Computed values

monoclinic Na2VS2F (C2/m), at 8 GPa by PBEsol -> longest distance from F to its first shell of neighbours 2.247 Å, change in volume -11.65 %
CF4 phase II, at 1 GPa by HSE06+D3 -> longest distance from F to its first shell of neighbours 1.325 Å, change in volume -9.518 %